Computed values

## SiC (silicon carbide) [#216], N replacing C at a full screw dislocation, Burgers vector 1/2⟨110⟩, line along ⟨110⟩, core structure: glide set, reconstructed with a double period, one defect per 12.3 Å of line
r²SCAN results
dNN(N), bulk, q = +1: 1.91 Å
Löwdin charge of N in the bulk, charge state +1: -0.86 e

## Au (gold) [#225], nitrogen interstitial at the 60-degree dislocation with a 1/2⟨110⟩ Burgers vector, Burgers vector 1/2⟨110⟩, line along ⟨110⟩, glide plane (111), one defect per 8.7 Å of line
PBEsol results
distance between N and its closest neighboring atom at the core: 2.09 Å
Löwdin atomic charge of N at the dislocation core: -0.99 e
distance of the lowest-energy site from the dislocation core centre: 4.9 Å
excess Voronoi cell volume at its preferred segregation site in the solute-free core: 3.1 %